Simulation summary

sodium hexafluorohafnate [No. 162] by r2SCAN → shear modulus 26 GPa, Young's modulus 66 GPa
Mn2TiO6 [No. 136] by r²SCAN+U → shear modulus 123 GPa, Young's modulus 314 GPa
Zn7FeScO10 [No. 160] by r²SCAN+U → shear modulus 50 GPa, Young's modulus 135 GPa
Mg3W7N12 [R-3] by r2SCAN → shear modulus 212 GPa, Young's modulus 507 GPa
PbHg2F6 [Immm] by r2SCAN → shear modulus 18 GPa, Young's modulus 50 GPa
HgP2 [No. 164] by r²SCAN+rVV10 → shear modulus 17 GPa, Young's modulus 43 GPa
MnTcO3 [No. 161] by r²SCAN+U → shear modulus 81 GPa, Young's modulus 215 GPa
Sr3MnSbF5 [No. 186] by r²SCAN+U → shear modulus 28 GPa, Young's modulus 72 GPa
alpha-manganese arsenide by r2SCAN → shear modulus 44 GPa, Young's modulus 110 GPa
inverse Heusler Fe2CoGe by r2SCAN → shear modulus 76 GPa, Young's modulus 201 GPa
HfNb3S2 [No. 99] by MS2 → shear modulus 51 GPa, Young's modulus 125 GPa
Mn4Ni3As4 [No. 215] by r2SCAN → shear modulus 48 GPa, Young's modulus 125 GPa
Nb4Co2N [No. 227] by r2SCAN → shear modulus 103 GPa, Young's modulus 270 GPa
Li2NiMn2AlO8 [P212121] by r²SCAN+U → shear modulus 81 GPa, Young's modulus 206 GPa
Li2B3O4N [Cmc21] by r2SCAN → shear modulus 72 GPa, Young's modulus 192 GPa
Y6Co3Ni [No. 31] by r2SCAN → shear modulus 19 GPa, Young's modulus 51 GPa